Computed values

formula & system & theory & remark & E$_{sol}$, Nb from monoclinic NbON, monoclinic ZrO$_2$ given off [eV per Nb] \\
\hline
a free-standing (001) film of 6 cation layers cut from polar orthorhombic (Pca21) ZrO2 & polar axis c, 1×2 cell, with 2 × (OH⁻ added on the positive face and H⁺ added on the negative face), doped with 1 Nb for Zr and 1 N for O per 53 Å² cell, dopants in the outermost cation layer at the polarization's negative face & PBEsol on r2SCAN+rVV10 geometries & not checked against measurements & -0.587 \\